Computed values

Crystal & Space group & System & Functional & Effective mass of electrons [m_0] \\
\hline
SrCu$_{2}$O$_{2}$ & I4$_{1}$/amd, #141 & (100) in-plane biaxial strain of -2% & HSE06 hybrid DFT & 0.37 \\
KSrSb & P4/nmm, #129 & - & DFT-LDA & 0.23 \\